First-principles data

Crystal, Symmetry, Functional, Remark, Highest Γ-point phonon frequency [cm-1]
TiWP2, P-3m1, r2SCAN, without LO-TO splitting, 422